gaseous Fe(acac)2, name: bis(acetylacetonato)iron / r²SCAN-D4//ωB97X-D3(BJ) (remark: not checked against measurements; not a one-electron transition, so may not be a spectrum's first strong band) / anion vertical detachment energy: 0.65 eV
gaseous InMe3(NMe3), name: trimethyl(trimethylamine)indium / PBE0-D3(BJ)//ωB97X-D3(BJ) (remark: not checked against measurements; the ion is at best metastable) / anion vertical detachment energy (the anion is in loosely held pieces): 1.08 eV
gaseous Ni(OMe), name: methoxonickel / ωB97M-V//ωB97X-D3(BJ) (remark: not checked against measurements; a ground state's spin is unsure; an electronic state is unsure; not a one-electron transition, so may not be a spectrum's first strong band) / anion vertical detachment energy: 1.23 eV
gaseous Rh(hfac), name: (hexafluoroacetylacetonato)rhodium / PBE0-D3(BJ)//ωB97X-D3(BJ) (remark: not checked against measurements) / anion vertical detachment energy: 1.95 eV